When B4P2NSb (space group P3m1) is calculated with HSE06 (remark: doubtful: it includes the strain energy of another functional's geometry), the enthalpy of formation is 0.17 eV atom⁻¹.